Computed values

When EuCaTe<sub>2</sub> [R-3m] is calculated with r²SCAN+rVV10, the absorption of a small sphere in water (400 to 700 nm) is 2.7 μm²/μm³ and the absorption of a small sphere in water (700 to 1350 nm) is 2.3 μm²/μm³.

When Pd<sub>5</sub>Mg<sub>2</sub>Y [I4/mmm] is calculated with DFT-r2SCAN (remark: metallic, and in good metals electrons carry most of the heat), the electronic thermal conductivity by Wiedemann Franz at 300 K is 83 W/(m K), the bulk over shear modulus is 2.39, the longitudinal sound speed is 4.71 km/s, the transverse sound speed is 2.44 km/s, the mean sound speed is 2.73 km/s, the Debye temperature is 320 K and the minimum lattice thermal conductivity is 0.83 W/(m K).

We ran DFT-HSE06 on KCrO3F [P1] and found that its calculated least direct gap is 4.29 eV and its calculated band gap with spin-orbit coupling is 4.29 eV.

We ran DFT-r2SCAN on As<sub>2</sub>O<sub>5</sub> [P2<sub>1</sub>2<sub>1</sub>2<sub>1</sub>] and found that its mean Bader basin volume (As) is 6.5 Å³ and its mean Bader basin volume (O) is 13.8 Å³.

We ran DFT-r2SCAN on YMgPd5P2 [P4/mmm] and found that its elastic constant (C11) is 214 GPa, its elastic constant (C12) is 89.6 GPa, its elastic constant (C13) is 123 GPa, its elastic constant (C33) is 210 GPa, its elastic constant (C44) is 72.3 GPa and its elastic constant (C66) is 54.1 GPa.

When KLiPdF5 [C2/c] is calculated with DFT-r2SCAN, the net magnetic moment is 0.00 μB/atom.

We ran DFT-r2SCAN on Mo5SiB2 [I4/mcm] and found that its unscreened plasma energy of free electrons is 4.79 eV, its least unscreened plasma energy over polarisations is 4.61 eV, its plasmonic quality −ε1/ε2 at 633 nm is 0.55, its sunlight absorbed by an opaque piece is 33 %, its daylight through a 10 nm film is 28 % and its width of hyperbolic range is 0.00 eV.

We ran DFT-r2SCAN on In<sub>2</sub>NiCa [Cmcm] and found that its elastic constant (C44) is 34.8 GPa, its elastic constant (C55) is 58.5 GPa and its elastic constant (C66) is 32.9 GPa.

We ran DFT-r2SCAN on AlIr<sub>2</sub>Mg<sub>2</sub> [P4/mbm] and found that its field gradient Vzz (Mg) is 2.53 ×10²¹ V/m², its field gradient's asymmetry (Mg) is 0.66, its quadrupole coupling size (Mg) is 12.2 MHz, its highest NQR line (Mg) is 3.41 MHz, its field gradient Vzz (Al) is 6.60 ×10²¹ V/m² and its field gradient's asymmetry (Al) is 0.00.

We ran r²SCAN+U+rVV10 on Cs2MnI2Br4 [I4/mmm] and found that its electrons per atom (filled shells, Br 4p) is 5.5 and its band centre from the valence band top (filled shells, Br 4p) is -2.21 eV.

When Au<sub>2</sub>SrTe<sub>2</sub> [P-3m1] is calculated with r²SCAN+rVV10, the absorption of a small sphere in water (400 to 700 nm) is 9.1 μm²/μm³ and the absorption of a small sphere in water (700 to 1350 nm) is 3.5 μm²/μm³.

When Al<sub>3</sub>FeTi<sub>3</sub>Si<sub>2</sub> [P-62m] is calculated with DFT-r2SCAN, the states at the Fermi level is 0.58 per eV per atom.

When PdCaTeO<sub>6</sub> [P-31c] is calculated with DFT-r2SCAN, the field gradient Vzz (O) is -13.2 ×10²¹ V/m², the field gradient's asymmetry (O) is 0.58, the quadrupole coupling size (O) is 8.14 MHz and the highest NQR line (O) is 2.31 MHz.

We ran DFT-r2SCAN on Co<sub>2</sub>CaSi<sub>2</sub>N [I4/mmm] and found that its states at the Fermi level is 0.50 per eV per atom.

When SrAgAl3 [Cmcm] is calculated with DFT-r2SCAN, the shear modulus is 20.8 GPa, the Young's modulus is 56.3 GPa, the Poisson ratio is 0.35, the density is 4.22 g/cm³, the hydrostatic bulk modulus is 63.6 GPa and the universal anisotropy index is 14.

We ran r²SCAN+U on FeMnK<sub>2</sub>Cl<sub>6</sub> [I4/m] and found that its nearest neighbours (Fe–Cl) is 2.47 Å, its nearest neighbours (Mn–Cl) is 2.52 Å and its nearest neighbours (K–Cl) is 3.19 Å.

When Ti4Ni3Zn2 [C2/m] is calculated with DFT-r2SCAN, the mean Bader charge (Ti) is 1.12 e, the mean Bader charge (Ni) is -1.05 e and the mean Bader charge (Zn) is -0.66 e.

We ran DFT-r2SCAN on Zn<sub>6</sub>Pt<sub>2</sub>Mg [C2/m] and found that its formation energy is -0.42 eV/atom.

We ran DFT-r2SCAN on ZnY<sub>5</sub>Si<sub>2</sub> [I4/mcm] (remark: metallic, and in good metals electrons carry most of the heat) and found that its bulk over shear modulus is 1.68, its longitudinal sound speed is 4.93 km/s, its transverse sound speed is 2.84 km/s, its mean sound speed is 3.15 km/s, its Debye temperature is 321 K and its minimum lattice thermal conductivity is 0.69 W/(m K).

We ran r²SCAN+rVV10 on Na<sub>3</sub>AsSe<sub>4</sub> [I-43m] and found that its mean Bader charge (Na) is 0.86 e, its mean Bader charge (As) is 0.63 e and its mean Bader charge (Se) is -0.80 e.

When LaCu4As3 [P4/mmm] is calculated with DFT-r2SCAN, the formation energy is -0.46 eV/atom.

We ran r²SCAN+rVV10 on SnBi<sub>2</sub>Cs<sub>2</sub>S<sub>6</sub> [C2/m] and found that its mean electron effective mass is 0.81 m_e.

When CaTeF6 [C2/m] is calculated with DFT-r2SCAN, the volume is 19.5 Å³/atom.

We ran DFT-r2SCAN on ZnAuLaGe<sub>2</sub> [I-4m2] and found that its density is 8.94 g/cm³.

We ran r²SCAN + spin-orbit coupling on Rb3Bi(AsO4)2 [P-3m1] and found that its valence spin splitting is 0.00 meV, its valence spin splitting coefficient α is 0.00 eV Å, its conduction spin splitting is 0.00 meV and its conduction spin splitting coefficient α is 0.00 eV Å.

We ran DFT-r2SCAN on BaLaCoO4 [Cm] and found that its mean spins with what they induce (Co) is 2 μB.

When Ba(SCN)Cl·H<sub>2</sub>O [Pnma] is calculated with DFT-HSE06, the calculated least direct gap is 6.21 eV and the calculated band gap with spin-orbit coupling is 6.13 eV.

We ran r²SCAN+rVV10 on C<sub>15</sub>H<sub>11</sub>ClN<sub>2</sub>O<sub>3</sub> [P-1] and found that its formation energy is -0.09 eV/atom.

When Ag<sub>5</sub>Pd<sub>6</sub>Sb [Immm] is calculated with DFT-r2SCAN, the states at Fermi level with spin-orbit coupling is 0.26 per eV per atom.

We ran r²SCAN+rVV10 shifted to the HSE06 gap on C<sub>16</sub>H<sub>16</sub>N<sub>2</sub>O<sub>10</sub>Zn [P1] and found that its onset of direct absorption at 1 per μm is 4.21 eV, its calculated onset above band gap is 0.19 eV, its onset of direct absorption at 10 per μm is 4.59 eV, its direct absorption at 589 nm is 0.00 per μm and its efficiency of an ideal solar cell 0.5 μm thick by direct absorption is 0.0 %.

We ran DFT-r2SCAN on CuLaO<sub>2</sub> [P6<sub>3</sub>/mmc] and found that its quadrupole coupling size (Cu) is 51.0 MHz, its highest NQR line (Cu) is 25.5 MHz, its field gradient Vzz (O) is 5.19 ×10²¹ V/m², its field gradient's asymmetry (O) is 0.00, its quadrupole coupling size (O) is 3.21 MHz and its highest NQR line (O) is 0.964 MHz.

We ran r²SCAN+rVV10 on C<sub>4</sub>H<sub>8</sub>AsOPS<sub>2</sub> [P-1] and found that its hole mass (at 16° from c) is 2.7 m_e, its hole mass (at 13° from the normal to the ac plane) is 5.8 m_e and its hole mass (at 22° from a) is 9.5 m_e.